LaHPo (space group No. 187), Ca(La) defect | r2SCAN with HSE06 band edges (remark: further charges may be stable) | trap level Et − Ev (1-/1+): 0.94 eV | trap depth Ec − Et (1-/1+): 1.30 eV
Sr2CuFeO3S (space group No. 129), (001)-oriented surface, O termination above Sr, from the bulk band edges | HSE06 | electron affinity: 0.96 eV
RbNaO (space group P4/nmm), (100) surface, ending in RbNaO over RbNaO, from the bulk band edges | r²SCAN | electron affinity: -0.20 eV
rhombohedral bismuth(III) telluride (space group No. 166), V(Te) defect, 6c site (0, 0, 0.21) | r2SCAN+rVV10 with HSE06 band edges (remark: further charges may be stable) | ZPL (e⁻ capture at q = +1): 0.50 eV | relaxation energy for electron capture in charge state +1: 0.29 eV | mean phonon energy of the q → q − 1 electron-capture transition with q = +1: 8 meV | lower limit on the Huang–Rhys factor for electron capture by a center of charge +1: 37.8 | classical activation energy for non-radiative electron capture by a centre of charge +1: 0.04 eV
MnIr0.5Ga0.5 (space group P4/mmm), random alloy | r²SCAN | mean nearest-neighbour Mn–Ir distance: 2.69 angstrom | mean nearest-neighbour Mn–Ga distance: 2.70 angstrom | average NN distance d(Ir–Ir): 2.84 angstrom | mean nearest-neighbour Ir–Ga distance: 2.72 angstrom | average NN distance d(Ga–Ga): 2.89 angstrom
ordered Ga0.8Al0.2Sb (space group No. 160), Si(Ga) defect, Wyckoff site 3a, x = 0, y = 0, z = 0.6 | DD-RSH-CAM | trap level Et − Ev (0/1+): 1.07 eV | donor ionization energy (0/1+): 0.00 eV
orthorhombic manganese monophosphide, (100)-oriented surface, P termination above Mn and, on the other side, P termination above 2 Mn | r²SCAN | average surface formation energy: 2.03 J/m2 | mean tensile surface stress averaged over in-plane directions: 0.0 N/m
CdAl4Sb4S (space group No. 160), Al(Cd) defect | r2SCAN+rVV10 with HSE06 band edges | trap level Et − Ev (0/1+): 1.32 eV | donor ionization energy (0/1+): 0.02 eV
CaLa2MoO6 (space group P21/c), (001) surface, ending in O over 2 La, from the bulk band edges | r2SCAN+U | E_vac − E_VBM: 2.70 eV
lithium vanadium iodide LiVI4 (space group No. 2) | r2SCAN+U+rVV10 | V–I nearest-neighbor distance: 2.75 angstrom | Li–I nearest-neighbor distance: 2.90 angstrom
zircon-type hafnium orthosilicate, N(O)-Ti(Hf) associate | HSE06 (remark: N_O–Ti_Hf(+5) may not be converged; the host may rearrange around N_O–Ti_Hf(+5); N_O(+5) may not be converged; the host may rearrange around N_O(+5)) | binding energy Eb (positive = bound) for N(O)⁵⁺ + Ti(Hf)⁰ ⇌ (N(O)–Ti(Hf))⁵⁺: 0.31 eV
2H-tungsten(IV) selenide (space group No. 194), F(Se) defect | r2SCAN+rVV10 with HSE06 band edges | photoluminescence linewidth at 300 K for recombination of a valence-band hole with the defect in charge state 0: 0.35 eV
PrIrIn5 (space group P4/mmm), (112) surface, ending in 2 In over PrIrIn | r²SCAN | mean in-plane tensile surface stress: 1.7 N/m
Tm-123 (Tm-123), (001)-oriented surface, Cu termination above 2 O | r²SCAN | vacuum work function: 5.62 eV
strontium rhodium oxide SrRh2O6 (space group No. 162), (0001)-oriented surface, a half-occupied layer of Sr termination above 3 O | r²SCAN | magnetic moment within the atomic spheres of the uppermost Rh atoms: 0.73 μ_B
BiScO3 (bismuth scandium oxide) (space group No. 12), (001)-oriented surface, O termination above Bi | r²SCAN | mean in-plane tensile surface stress: 0.1 N/m
cristobalite-like GeSe2 (space group I-42d), (101) surface, ending in half a plane of Se over Se and Ge | r2SCAN+rVV10 | shift of the outer Se atoms toward the vacuum, relative to the slab midplane: 0.07 angstrom
half-Heusler HoAuPb, (100)-oriented surface, a half-occupied layer of Au termination above HoPb | r²SCAN | E_surf: 1.11 J/m2
Bi2O1.875S1.125 (space group No. 14), random-alloy phase | r²SCAN (remark: The cell didn't keep the structure that is given, since its atoms moved up to 2.2 Å from their sites, so its values are those of a distorted form) | mean Bi–O bond distance in the given structure: 2.21 angstrom | mean Bi–S bond distance in the given structure: 2.72 angstrom
thallium manganese bromide TlMnBr4 (space group No. 2) | r2SCAN+U+rVV10 | layer height h from lowest to highest nucleus: 3.10 angstrom | basal spacing of the crystal: 5.64 angstrom | distance of closest approach between atoms of different layers: 3.42 angstrom
Ti-Cu-Ga compound TiCuGa2 (space group No. 123), (001)-oriented surface, TiCu termination above 2 Ga | r²SCAN | vacuum work function: 4.07 eV
Mg2ZnTe3 (space group Cc), Te on Zn's site | r2SCAN+rVV10 with HSE06 band edges | photoluminescence linewidth at 300 K for recombination of a valence-band hole with the defect in charge state -1: 0.51 eV
Zr-Mn-Ir compound ZrMnIr (space group No. 74), (011)-oriented surface, Zr termination above Ir | r²SCAN | vacuum work function: 4.07 eV
platinum cadmium arsenide Pt5CdAs (space group No. 123) | r²SCAN | formation energy from the elements: -0.30 eV/atom
titanium nickel gallium antimonide Ti2Ni2GaSb (space group No. 122), V(Ti) defect | r2SCAN with HSE06 band edges (remark: further charges may be stable) | E_ZPL (hole capture, initial charge -1): 0.39 eV | structural relaxation energy after a defect of charge -1 captures a hole: 0.07 eV | emission maximum assuming radiative hole capture by a center of charge -1: 0.33 eV | photoluminescence linewidth at 300 K for recombination of a valence-band hole with the defect in charge state -1: 0.14 eV
copper magnesium aluminum selenide CuMg2AlSe4 (space group No. 121), (001)-oriented surface, a half-occupied layer of Mg termination above 2 Se, from the bulk band edges | r²SCAN | E_vac − E_VBM: 6.48 eV
TiGeO4 (space group No. 65), V(Ge) defect | r2SCAN with HSE06 band edges | unpaired electron count at charge +1: 1 | unpaired electron count at charge 0: 0.00 | unpaired electron count at charge -4: 0.00
Sr2YSbO6 (space group P21/c) | r²SCAN | energy above the hull (EAH): 0.0 meV per atom | cohesive energy of the solid: 5.67 eV/atom | mass per unit volume: 5.69 g/cm³ | DFT+SOC formation energy: -2.940 eV/atom
triclinic copper(II) tungstate, (001)-oriented surface, O termination above CuO | r²SCAN | shift of the outer O atoms toward the vacuum, relative to the slab midplane: -0.09 angstrom
barium yttrium gallium telluride Ba2YGaTe5 (space group No. 36), K(Ba) defect, Wyckoff site 4a, x = 0, y = 0.13, z = 0.36 | r2SCAN+rVV10 with HSE06 band edges (remark: further charges may be stable) | acceptor ionization energy (1-/0): 0.19 eV | trap depth Ec − Et (1-/0): 0.89 eV
sodium phosphide NaP15 (space group No. 2), S(P) defect, Wyckoff 2i, at 0.11 0.91 0.35 in direct coordinates | HSE06 | trap level Et − Ev (0/1+): 1.75 eV | donor ionization energy (0/1+): 0.29 eV | acceptor ionization energy (1-/0): 1.76 eV | trap depth Ec − Et (1-/0): 0.28 eV
zirconium germanide Zr2Ge (space group No. 189), V(Ge)⁰ defect, Wyckoff position 1a at (0, 0, 0), Ge-rich limit | r²SCAN | defect formation enthalpy ΔHf: 3.66 eV